Calculations on the reaction SiH2Cl2(g) → SiH2Cl* + Cl* (dissociative adsorption; the two halves go to the two atoms of one dimer) at whichever two nearby dimer atoms give the lowest path (bare Si and bare Si) on clean Si(001)-2×1, strained by −1.5% in its plane (2.29 nm² cell) with transition-state theory on HSE06-D3(BJ)//r2SCAN+rVV10 (remark: r2SCAN+rVV10 missed its lab check on barriers) yield a log10 of the rate constant of crossing the barrier in s⁻¹ (from the adsorbed state, 800 °C) of 11.5 and a log10 of the rate constant of crossing the barrier in s⁻¹ (from the adsorbed state, 1000 °C) of 11.6.

With transition-state theory on ωB97M-V//r2SCAN+rVV10 with a CCSD(T) cluster correction, we obtain for the reaction O-H* + SiH2(NHtBu)2 → O-SiH2(NHtBu)* + tBuNH2 (first ligand exchange) on α-cristobalite SiO2(101) with 4.9 single silanols per nm² (1.63 nm² cell) (remark: r2SCAN+rVV10 missed its lab check on barriers) a log10 of the rate constant of crossing the barrier in s⁻¹ (from the adsorbed state, 100 °C) of 6.5, a log10 of the rate constant of crossing the barrier in s⁻¹ (from the adsorbed state, 200 °C) of 7.8, a log10 of the rate constant of crossing the barrier in s⁻¹ (from the adsorbed state, 300 °C) of 8.6 and a log10 of the rate constant of crossing the barrier in s⁻¹ (from the adsorbed state, 400 °C) of 9.1.